First-principles data

At the HSE06 hybrid DFT level, AuSnBi (F-43m) shows a mean Fermi velocity ⟨v_F⟩ of 7.935 10⁵ m/s.
According to DFT-LDA, TiPtNiZn (I-4m2) has a mean Fermi velocity ⟨v_F⟩ of 1.612 10⁵ m/s.
According to HSE06 hybrid DFT, L12 Pd3Ag (remark: doubtful) has a mean Fermi velocity ⟨v_F⟩ of 3.812 10⁵ m/s.
According to vdW-DF3-opt1, VPd2Cu (P4/mmm) (remark: doubtful) has a mean Fermi velocity ⟨v_F⟩ of 3.369 10⁵ m/s.
According to DFT-LDA, Hf2ZnIn (P4/mmm) (remark: doubtful) has a mean Fermi velocity ⟨v_F⟩ of 3.079 10⁵ m/s.
At the DFT-LDA level, CaPb (P4/mmm) (remark: doubtful) shows a mean Fermi velocity ⟨v_F⟩ of 9.052 10⁵ m/s.
At the DFT (PBEsol) level, Ti3Te (Pm-3m) (remark: doubtful) shows a mean Fermi velocity ⟨v_F⟩ of 2.604 10⁵ m/s.
According to optB88-vdW, Ti2MoNi (P4/mmm) (remark: doubtful) has a mean Fermi velocity ⟨v_F⟩ of 2.771 10⁵ m/s.
At the DFT (PBEsol) level, RuCuZn2 (R-3m) shows a mean Fermi velocity ⟨v_F⟩ of 4.773 10⁵ m/s, an arithmetic mean of the Voigt and Reuss shear moduli of 61.23 GPa, a Hill-averaged Young's modulus of 163.9 GPa, a C11 of 272.1 GPa, a C12 of 126.2 GPa and a C13 of 105.7 GPa.
According to r2SCAN meta-GGA, Sc2RuNi (P4/mmm) (remark: doubtful) has a mean Fermi velocity ⟨v_F⟩ of 4.066 10⁵ m/s.
At the optB88-vdW level, ScZrRuIr (F-43m) (remark: doubtful) shows a mean Fermi velocity ⟨v_F⟩ of 3.494 10⁵ m/s.
At the DFT (PBEsol) level, TbTlSe2 (R-3m) shows a mean Fermi velocity ⟨v_F⟩ of 0.336 10⁵ m/s, an electron spin polarization in an energy window around E_F of -98.62 % and a largest local magnetic moment (spin contribution) of 5.847 μ_B.
At the WC level, neptunium (P4/nmm) (remark: doubtful) shows a mean Fermi velocity ⟨v_F⟩ of 2.107 10⁵ m/s.
According to r2SCAN+D3(BJ)-ATM, MoAl (Fd-3m) (remark: doubtful) has a mean Fermi velocity ⟨v_F⟩ of 4.625 10⁵ m/s.
At the OFR2 level, Ag2Sn (I4/mmm) (remark: doubtful) shows a mean Fermi velocity ⟨v_F⟩ of 9.501 10⁵ m/s.
At the HISS+SOC level, HgBi2 (P-3m1) (remark: doubtful) shows a mean Fermi velocity ⟨v_F⟩ of 5.268 10⁵ m/s.
According to r2SCAN+SOC, La2PtSe (R-3m) (remark: doubtful) has a mean Fermi velocity ⟨v_F⟩ of 2.319 10⁵ m/s.
At the HSE06 hybrid DFT level, Mg2AuSn (P4/mmm) shows a mean Fermi velocity ⟨v_F⟩ of 10.64 10⁵ m/s.
According to r2SCAN+D3(BJ)-ATM+SOC, SrLa2Ag (P4mm) (remark: doubtful) has a mean Fermi velocity ⟨v_F⟩ of 2.479 10⁵ m/s.
According to HSE06 hybrid DFT, AgZn2Ga (P4/mmm) (remark: doubtful) has a mean Fermi velocity ⟨v_F⟩ of 12.17 10⁵ m/s.
According to vdW-DF3-opt2, Sr2PdZn (R3m) (remark: doubtful) has a mean Fermi velocity ⟨v_F⟩ of 4.392 10⁵ m/s.
According to DFT-LDA, Y2NiIn (P4/mmm) (remark: doubtful) has a mean Fermi velocity ⟨v_F⟩ of 4.084 10⁵ m/s.
According to DFT (PBEsol), AuCuSnBi (P3m1) (remark: doubtful) has a mean Fermi velocity ⟨v_F⟩ of 8.047 10⁵ m/s.
According to r2SCAN+D3(BJ)+SOC, VPd (P4/nmm) (remark: doubtful) has a mean Fermi velocity ⟨v_F⟩ of 2.916 10⁵ m/s.
According to HSE06 hybrid DFT, CuInSn2 (P4/mmm) (remark: doubtful) has a mean Fermi velocity ⟨v_F⟩ of 10.78 10⁵ m/s.
At the WC level, Au3Cu (Pm-3m) shows a mean Fermi velocity ⟨v_F⟩ of 9.290 10⁵ m/s.
According to DFT (PBEsol), YScInAl (F-43m) (remark: doubtful) has a mean Fermi velocity ⟨v_F⟩ of 3.144 10⁵ m/s.
According to r2SCAN+D3(BJ)-ATM, AgSnBi (I4mm) (remark: doubtful) has a mean Fermi velocity ⟨v_F⟩ of 8.578 10⁵ m/s.
At the rMS-RPBEl level, TiTaWAl (F-43m) shows a mean Fermi velocity ⟨v_F⟩ of 1.993 10⁵ m/s.
According to vdW-DF3-opt2, ScVFe2 (P4/mmm) (remark: doubtful) has a mean Fermi velocity ⟨v_F⟩ of 1.929 10⁵ m/s.
At the r2SCAN+rVV10 level, CaY2Ru (P4/mmm) (remark: doubtful) shows a mean Fermi velocity ⟨v_F⟩ of 2.956 10⁵ m/s.
At the DFT (PBEsol) level, IrCu3 (R-3m) (remark: doubtful) shows a mean Fermi velocity ⟨v_F⟩ of 4.782 10⁵ m/s.